{"formula": "a-InGaZnO4", "case": "In atom (bonded to 6 O; 3.93 Å from the defect) at interstitial H (charge -1; as H on metal; nearest metals Ga at 1.8 Å, In at 2.0 Å, Ga at 2.9 Å, In at 2.9 Å and In at 3.0 Å)", "xc": "HSE06 on r2SCAN geometries", "remark": "such values missed their lab check, which had only other elements; a learned potential made the glass; usually not the lowest form at this charge", "nuclear quadrupole interaction constant C_Q(¹¹⁵In) [MHz]": 109}
{"formula": "amorphous In2O3", "case": "In atom (bonded to 6 O; 3.89 Å from the defect) at an O vacancy (charge +2; the missing O was bonded to 4 In; nearest metals In at 2.5 Å, In at 2.6 Å, In at 2.6 Å, In at 2.8 Å and In at 3.3 Å)", "xc": "HSE06 on r2SCAN geometries", "remark": "such values missed their lab check, which had only other elements; a learned potential made the glass; the sign means little, as η is near 1", "nuclear quadrupole interaction constant C_Q(¹¹⁵In) [MHz]": 60}
{"formula": "amorphous In-Ga-O with In:Ga = 3:1", "case": "In atom (bonded to 5 O; to 6 O without the defect; 2.29 Å from the defect) at an O vacancy (charge +2; the missing O was bonded to 4 In; nearest metals In at 2.3 Å, In at 2.3 Å, In at 2.5 Å, In at 3.0 Å and In at 3.2 Å)", "xc": "HSE06 on r2SCAN geometries", "remark": "such values missed their lab check, which had only other elements; a learned potential made the glass; includes a lasting rearrangement of the glass", "nuclear quadrupole interaction constant C_Q(¹¹⁵In) [MHz]": 166}